First-principles data

- cubic HfPdAgAl in P-43m: optB86b-vdW (remark: doubtful: it includes the strain energy of another functional's geometry) relative energy E_rel (reference: F-43m ordering) -3.522 meV atom⁻¹
- tetragonal LiZrIrSn in P4/nmm: PET-OMAD-S (machine-learned potential) relative energy E_rel (reference: F-43m ordering) 292.6 meV atom⁻¹
- tetragonal ZrRuCoGa in P4/nmm: r²SCAN (remark: doubtful: it includes the strain energy of another functional's geometry) relative energy E_rel (reference: F-43m ordering) -18.32 meV atom⁻¹
- cubic LiZrNiIn in P-43m: HISS+SOC (remark: doubtful: it includes the strain energy of another functional's geometry) relative energy E_rel (reference: F-43m ordering) 207.7 meV atom⁻¹
- MgHfPtZn in P42/mmc: HSE12s (remark: doubtful: it includes the strain energy of another functional's geometry) relative energy E_rel (reference: F-43m ordering) 35.80 meV atom⁻¹
- tetragonal AuZnAs in P-42m: SCAN+rVV10 (remark: doubtful: it includes the strain energy of another functional's geometry) relative energy E_rel (reference: F-43m ordering) 25.64 meV atom⁻¹
- BeZrIrAl in P-43m: DFT-LDA (remark: doubtful: it includes the strain energy of another functional's geometry) relative energy E_rel (reference: F-43m ordering) 138.2 meV atom⁻¹
- tetragonal CaTiIrAl in P-42m: optB88-vdW (remark: doubtful: it includes the strain energy of another functional's geometry) relative energy E_rel (reference: F-43m ordering) 71.38 meV atom⁻¹